1. ordered Sn0.5Ge0.2Si0.3 (R3m): LDA average DOS within approximately ±0.2 eV of the Fermi level 0.184 states/eV per atom
2. InAl2NP2 (Imm2), at 4 GPa: r2SCAN lattice constant a 3.722 angstrom, b 10.94 angstrom, cell length c 5.191 angstrom, density 3.844 g/cm³, ⟨dNN⟩ 2.075 angstrom, shortest bond length from In to its first coordination sphere 2.229 angstrom